| Compound | Space group | Method | Result |
|---|---|---|---|
| Sn2Al3NiY3 | #189 | r2SCAN | reflectance trough wavelength 490 nm; reflectance at the dip minimum 47 % |
| CuMg14Sb | #187 | r2SCAN | hyperbolic spectral bandwidth Δ(ħω) 0.00 eV; average imaginary part of the interband relative permittivity (800–2500 nm) 81 |
| Rb5AtCl4 | #12 | r²SCAN+rVV10 | electron effective mass me* at 3° to [10−1] 0.39 m_e; effective mass of electrons in the plane perpendicular to that direction 0.40 m_e |
| C11H17N5O5 | C2 | r²SCAN with spin–orbit coupling | spin-splitting energy ΔE (VB) 0.00 meV; spin splitting ΔCB 0.00 meV |
| Sr2Ni4InSb3 | P-4m2 | r2SCAN | lightness (L*) 72; a* value 3; CIELAB yellow-blue coordinate b* 18; chroma in the CIE L*a*b* colour space 18 |
| Ca3SbP | #62 | r²SCAN+rVV10 | compression modulus 43 GPa |
| Y3ZrS6 | R-3 | HSE06 | largest unsigned sphere-projected magnetic moment among zirconium sites 0.49 μ_B |
| MnNi3Na6Sb2O12 | #3 | r²SCAN+U | electron effective mass at 5° from c* 0.43 m_e; effective mass of electrons in the plane perpendicular to that direction 0.39 m_e |
| Mg19Ba5Si12 | #189 | r2SCAN | mean net atomic charge of Ba from Bader analysis 1.19 e; mean net atomic charge of Mg from Bader analysis 1.51 e; mean net atomic charge of Si from Bader analysis -2.89 e |
| C31H41ClCuN5O | #1 | r²SCAN+rVV10 | mean net atomic charge of N from Bader analysis -1.28 e; mean net atomic charge of H from Bader analysis 0.05 e; mean net atomic charge of Cu from Bader analysis 0.71 e; mean net atomic charge of C from Bader analysis 0.18 e; mean net atomic charge of O from Bader analysis -1.26 e; mean net atomic charge of Cl from Bader analysis -0.72 e |
| AlCoSc4 | #216 | r2SCAN | mean net atomic charge of Sc from Bader analysis 1.16 e; mean net atomic charge of Co from Bader analysis -2.73 e; mean net atomic charge of Al from Bader analysis -1.69 e |
| Ru2RhPt6 | C2/m | r2SCAN | mean atomic volume 14.7 A^3/atom |
| K5TaO5 | C2/c | r2SCAN | number of electrons in occupied 3p states per K atom 6.0; VBM-referenced center of mass of the occupied K 3p partial DOS -12.72 eV; number of electrons in occupied 5d states per Ta atom 2.5; VBM-referenced center of mass of the occupied Ta 5d partial DOS -2.67 eV; number of electrons in occupied 2p states per O atom 5.1; VBM-referenced center of mass of the occupied O 2p partial DOS -1.38 eV |
| MgSc2S | #160 | r2SCAN | minimum Sc–S interatomic distance 2.52 angstrom; minimum Sc–Mg interatomic distance 3.26 angstrom |
| CdMg2K3Cl9 | #164 | r²SCAN+rVV10 | me* 0.40 m_e |
| PtSc6As2Se3 | #12 | r2SCAN | electronic density of states at the Fermi level N(EF) 0.52 per eV per atom |
| Fe2V4Hf3 | #2 | r2SCAN | electronic density of states at the Fermi level N(EF) 0.68 per eV per atom |
| Ni7GeSb2P2 | I4/mmm | r2SCAN | N(EF) with SOC 0.41 per eV per atom |
| BaCrO4 | Cmcm | r2SCAN | number of electrons in occupied 5p states per Ba atom 5.9; VBM-referenced center of mass of the occupied Ba 5p partial DOS -9.70 eV; number of electrons in occupied 3d states per Cr atom 3.9; VBM-referenced center of mass of the occupied Cr 3d partial DOS -3.32 eV; number of electrons in occupied 2p states per O atom 4.8; VBM-referenced center of mass of the occupied O 2p partial DOS -1.76 eV |
| HgCd(CO3)2 | C2/c | r2SCAN | hole effective mass along a* 1.9 m_e; effective mass of holes in the b direction 2.6 m_e; c-axis hole mass mh,c 9.4 m_e |
| AlRu5Hf4 | #123 | r2SCAN | minimum Ru–Al interatomic distance 2.69 angstrom; minimum Hf–Ru interatomic distance 2.74 angstrom |
| ordered Ag3In0.5Ga0.5 | #148 | r2SCAN | reflectivity for light of wavelength 450 nm 70 %; reflectivity for light of wavelength 550 nm 74 %; reflectivity for light of wavelength 633 nm 78 %; reflectivity for light of wavelength 650 nm 78 % |
| TlCm3O6 | Cmc21 | r2SCAN | formation energy relative to the convex hull 7 meV per atom; cohesive energy 5.87 eV per atom; crystal density 11.26 g/cm3; total magnetic moment 0.00 μB per formula unit; formation energy E_f calculated with spin–orbit coupling (SOC) -2.797 eV per atom |
| W2(PO4)3 | R-3 | HSE06 | theoretical min. direct gap 1.39 eV |
| Cr3SeI7 | #156 | r²SCAN+U+rVV10 | number of electrons in occupied 3d states per Cr atom 4.7; VBM-referenced center of mass of the occupied Cr 3d partial DOS -2.51 eV; number of electrons in occupied 4p states per Se atom 4.5; VBM-referenced center of mass of the occupied Se 4p partial DOS -2.28 eV; number of electrons in occupied 5p states per I atom 5.3; VBM-referenced center of mass of the occupied I 5p partial DOS -2.27 eV |
| C6O3N6 | #176 | r²SCAN+rVV10 | DOS effective mass md* of the conduction band 5.0 m_e; conduction-band effective DOS at 300 K 2.8e+20 cm^-3; spacing of the two lowest CBs 0.27 eV; hole mass 31 m_e; hole DOS effective mass 30 m_e; effective valence band density of states (300 K) 4.1e+21 cm^-3 |
| Al5CuPtLa | #44 | r2SCAN | lightness (L*) 82; a* value -3; CIELAB yellow-blue coordinate b* 1; chroma in the CIE L*a*b* colour space 3 |
| UB2C | #166 | r2SCAN | worst-axis ρ0λ 40.1 ×10⁻¹⁶ Ω m²; spin polarization of the current -31 % |
| Sn4Au3PtLa2 | #115 | r2SCAN | mean atomic volume 24.1 A^3/atom |
| Ga2CuGeO6 | #1 | r2SCAN | compression modulus 197 GPa |
| Y4NBr3Cl2 | C2/m | r²SCAN+rVV10 | small-sphere absorption in water over the 400–700 nm range 30 μm²/μm³; small-sphere absorption in water over the 700–1350 nm range 6.1 μm²/μm³ |
| YScB2O6 | #148 | r2SCAN | number of electrons in occupied 4d states per Y atom 1.0; VBM-referenced center of mass of the occupied Y 4d partial DOS -3.01 eV; number of electrons in occupied 3d states per Sc atom 1.1; VBM-referenced center of mass of the occupied Sc 3d partial DOS -2.94 eV; number of electrons in occupied 2p states per B atom 1.0; VBM-referenced center of mass of the occupied B 2p partial DOS -4.25 eV |